With BLYP, we obtain for monoclinic MgWO4 (remark: the highest polar mode's) a TO phonon at Γ of 818 cm⁻¹.
Experiment gives LiCl (Fm-3m) a zone-centre TO phonon of 191 cm⁻¹ (infrared reflectivity oscillator fit). With rVV10, we obtain for rock-salt LiCl [Fm-3m] a TO phonon at Γ of 188 cm⁻¹.
Experimentally, KBr (Fm-3m) has a zone-centre TO phonon of 113 cm⁻¹ (infrared reflectivity oscillator fit). Calculations on rock-salt KBr [Fm-3m] with BEEF-vdW yield a TO phonon at Γ of 106 cm⁻¹.
Calculations on tausonite (SrTiO3) with vdW-DF-cx (remark: the highest polar mode's) yield a TO phonon at Γ of 535 cm⁻¹.
Calculations on stibnite Sb2S3 [Pnma] with RPBE (remark: it relaxed far from the starting structure; the highest polar mode's) yield a TO phonon at Γ of 343 cm⁻¹.
Measurements on YbS (Fm-3m) find a zone-centre TO phonon of 203 cm⁻¹ (77 K, IR). With r²SCANh, we obtain for rock-salt YbS [Fm-3m] a TO phonon at Γ of 201 cm⁻¹.
With revPBE, we obtain for K4Nb6O17 (potassium niobium oxide) [Pna21] (remark: the highest polar mode's) a TO phonon at Γ of 875 cm⁻¹.
Calculations on K3SbS4 [Cmc21] with r²SCAN+D3 (remark: the highest polar mode's) yield a TO phonon at Γ of 376 cm⁻¹.
With GGA-PBEsol, we obtain for RbClO3 [R3m] (remark: the highest polar mode's) a TO phonon at Γ of 927 cm⁻¹.
When SrSe (Fm-3m) is measured, the zone-centre TO phonon is 141 cm⁻¹. Calculations on rock-salt SrSe [Fm-3m] with rVV10 yield a TO phonon at Γ of 133 cm⁻¹.
Calculations on anosovite-type Ta3N5 with HSE (remark: the highest polar mode's) yield a TO phonon at Γ of 868 cm⁻¹.
Calculations on cubic double perovskite Ba2MgWO6 with HSEsol (remark: the highest polar mode's) yield a TO phonon at Γ of 613 cm⁻¹.
Calculations on spinel ZnFe2O4 [Fd-3m] with r²SCAN+rVV10 (remark: the highest polar mode's) yield a TO phonon at Γ of 517 cm⁻¹.
Calculations on Co3O4 (cobalt oxide) [Fd-3m] with PBE0 (remark: the highest polar mode's) yield a TO phonon at Γ of 686 cm⁻¹.
With RPBE, we obtain for Ruddlesden-Popper Sr2TiO4 [I4/mmm] (remark: the highest polar mode's) a TO phonon at Γ of 493 cm⁻¹.
As measured, PbSe (Fm-3m) has a zone-centre TO phonon of 44 cm⁻¹ (300 K). Calculations on rock-salt PbSe [Fm-3m] with GGA-PBEsol yield a TO phonon at Γ of 50.3 cm⁻¹.